First-principles data

## low-density non-crystalline InGaZnO₄ (mass density 5.24 g/cm³), O atom (bonded to 1 In and 2 Zn; 2.68 Å from the defect) at an O vacancy holding two H (charge 0; as two H on metals; the missing O was bonded to 1 In, 1 Ga and 1 Zn; nearest metals Ga at 1.7 Å, Zn at 1.8 Å, In at 2.7 Å, Zn at 2.8 Å and In at 3.5 Å)
r²SCAN results
remark: such values missed their lab check; a learned potential made the glass
¹⁷O C_Q: 4.95 MHz
η (EFG): 0.48